Calculated properties

Q: What does r2SCAN give for Ta_Hf in m-HfO₂ (M_tot = 0 μ_B at q = +1, M_tot = 1 μ_B at q = 0) (remark: the host also self-traps holes; such energies were too low in their lab check)?
A: The vertical PL energy, valence band hole captured by the defect at q = 0 is 3.06 eV.